Simulation summary

With PBEsol, we obtain for the (100) surface of YNiAl2 in Cmmm (10.4 Å film) a mean density of states in a window of roughly ±0.2 eV centred on E<sub>F</sub> of 0.813 states/eV per atom.

Calculations on a V<sub>2</sub>AlN(11-20) slab in P6<sub>3</sub>/mmc (d<sub>slab</sub> = 5.7 Å) with HSE06 yield a mean density of states in a window of roughly ±0.2 eV centred on E<sub>F</sub> of 0.482 states/eV per atom.

Calculations on a (101) surface slab of RuIrCu (thickness ≈ 10 Å, Rh substituted for the outermost Cu) with r2SCAN yield a mean density of states in a window of roughly ±0.2 eV centred on E<sub>F</sub> of 1.010 states/eV per atom.

Calculations on a Ti<sub>4</sub>InC<sub>2</sub>P(11-20) slab in P-6m2 (d<sub>slab</sub> = 4.7 Å) with r2SCAN yield a mean density of states in a window of roughly ±0.2 eV centred on E<sub>F</sub> of 0.610 states/eV per atom.

With MS-B86bl, we obtain for a PtTe<sub>5</sub>(100) slab in Cmmm (d<sub>slab</sub> = 8.2 Å) (remark: doubtful) a mean density of states in a window of roughly ±0.2 eV centred on E<sub>F</sub> of 0.604 states/eV per atom.

Calculations on a 2D sheet of CaC<sub>12</sub> in P6/mmm (2-layer slab) with HSE12s yield a mean density of states in a window of roughly ±0.2 eV centred on E<sub>F</sub> of 0.166 states/eV per atom.

Calculations on a 2D sheet of TiSTe in P2/m (2-layer slab) with r²SCAN+D3(BJ) yield a mean density of states in a window of roughly ±0.2 eV centred on E<sub>F</sub> of 0.257 states/eV per atom.

Calculations on a Mn<sub>4</sub>RhCo<sub>3</sub>(100) slab in I4/mmm (d<sub>slab</sub> = 4.0 Å) with AM05 yield a mean density of states in a window of roughly ±0.2 eV centred on E<sub>F</sub> of 1.271 states/eV per atom, a DOS spin polarization near E<sub>F</sub> of -53.41 % and a maximum spin magnetic moment on a single atom of 4.056 μ_B.

Calculations on a La<sub>2</sub>ScZn(110) slab in P4mm (d<sub>slab</sub> = 10.0 Å) with r²SCAN+SOC yield a mean density of states in a window of roughly ±0.2 eV centred on E<sub>F</sub> of 1.133 states/eV per atom.

Calculations on an YRuZn<sub>2</sub>(100) slab in I4/mmm (d<sub>slab</sub> = 8.0 Å) with OFR2 yield a mean density of states in a window of roughly ±0.2 eV centred on E<sub>F</sub> of 0.668 states/eV per atom.

Calculations on a (0001) surface slab of Al (thickness ≈ 14 Å, In substituted for the outermost Al) with r2SCAN (remark: doubtful) yield a mean density of states in a window of roughly ±0.2 eV centred on E<sub>F</sub> of 0.426 states/eV per atom.

With LDA, we obtain for the (110) surface of ZrCo2Al in Fm-3m (4.2 Å film) a mean density of states in a window of roughly ±0.2 eV centred on E<sub>F</sub> of 0.648 states/eV per atom and a maximum spin magnetic moment on a single atom of 0.000 μ_B.

With PBEsol, we obtain for a Ba<sub>2</sub>ZnIn(110) slab in Fm-3m (d<sub>slab</sub> = 5.8 Å) a mean density of states in a window of roughly ±0.2 eV centred on E<sub>F</sub> of 1.135 states/eV per atom.

Calculations on an Y<sub>2</sub>ZrP<sub>3</sub>(100) slab in I4/mmm (d<sub>slab</sub> = 9.7 Å) with r²SCAN+SOC yield a mean density of states in a window of roughly ±0.2 eV centred on E<sub>F</sub> of 0.252 states/eV per atom.

Calculations on a Nb<sub>3</sub>Rh(110) slab in Fm-3m (d<sub>slab</sub> = 9.0 Å) with r2SCAN yield a mean density of states in a window of roughly ±0.2 eV centred on E<sub>F</sub> of 0.831 states/eV per atom.

With PBEsol, we obtain for a ScHfZnIn(110) slab in P4mm (d<sub>slab</sub> = 6.7 Å) a mean density of states in a window of roughly ±0.2 eV centred on E<sub>F</sub> of 1.010 states/eV per atom.

Calculations on the (10-10) surface of Ca3Pt2In3 in P-62m (6.4 Å film) with PBEsol (remark: doubtful) yield a mean density of states in a window of roughly ±0.2 eV centred on E<sub>F</sub> of 0.774 states/eV per atom.

With TASK, we obtain for a Ta<sub>2</sub>WMn(110) slab in P4/mmm (d<sub>slab</sub> = 8.8 Å) (remark: doubtful: a missing or small moment may come from starting with too little spin, or none) a mean density of states in a window of roughly ±0.2 eV centred on E<sub>F</sub> of 0.713 states/eV per atom.

With vdW-DF-C09, we obtain for a LaZrNi<sub>2</sub>Ge<sub>2</sub>(11-20) slab in P-3m1 (d<sub>slab</sub> = 6.3 Å) a mean density of states in a window of roughly ±0.2 eV centred on E<sub>F</sub> of 1.014 states/eV per atom.

Calculations on a HfTi<sub>2</sub>CrC<sub>4</sub>(010) slab in C2/m (d<sub>slab</sub> = 7.7 Å) with PBEsol yield a mean density of states in a window of roughly ±0.2 eV centred on E<sub>F</sub> of 0.455 states/eV per atom and a maximum spin magnetic moment on a single atom of 0.000 μ_B.

Calculations on a MgIn<sub>2</sub>(010) slab in Cm (d<sub>slab</sub> = 5.0 Å) with HSE06 (remark: doubtful) yield a mean density of states in a window of roughly ±0.2 eV centred on E<sub>F</sub> of 0.287 states/eV per atom.

Calculations on the (100) surface of Au4Ag3Sn2 in C2/m (13.1 Å film) with SG4 yield a mean density of states in a window of roughly ±0.2 eV centred on E<sub>F</sub> of 0.320 states/eV per atom.

With r2SCAN, we obtain for a Ni<sub>3</sub>Sn(001) slab in Pmmn (d<sub>slab</sub> = 13.5 Å) a mean density of states in a window of roughly ±0.2 eV centred on E<sub>F</sub> of 0.865 states/eV per atom.

With HSEsol+SOC, we obtain for the (110) surface of NbPt3Al2 in P4/mmm (8.0 Å film) a mean density of states in a window of roughly ±0.2 eV centred on E<sub>F</sub> of 0.457 states/eV per atom.